orthorhombic Hf$_5$Ru$_6$Al (Immm)
functional: r²SCAN
V$_{zz}$(Al): -0.04 ×10²¹ V/m²
asymmetry parameter η of the Al EFG tensor: 0.06
magnitude of the Al quadrupole coupling constant: 0.149 MHz
maximum aluminum nuclear quadrupole resonance (NQR) frequency: 0.045 MHz

Sr8Co8O23 (Fmm2)
functional: r2SCAN+U
atomic volume: 11.7 Å3/atom